1. conversion of adsorbed 1,3-cyclohexadiene into cyclo[CH₂CHCHCHCHCH]* and H* on Mo(110) precovered with 10.7 CO/nm², 1.12 nm² cell, chd: 1,3-cyclohexadiene: r2SCAN+rVV10//rev-vdW-DF2 (remark: the same calculation in rev-vdW-DF2 missed its lab check on clean surfaces' barriers; any barrier to entering the layer is left out; the top lies below the separated reactants or products) E_TS relative to the gas-phase reactant -0.63 eV